DFT results

Compound	Method	net change in energy since the start [eV]
Si: silicon with 1 Ge and 1 P added, and 3 Si removed, in charge state −2, structure 1665ce	r2SCAN	-0.34
HfO2: monoclinic HfO2 with 1 Al added, and 1 Hf and 2 O removed, in charge state +1, structure 2bbab8	PBEsol	-0.29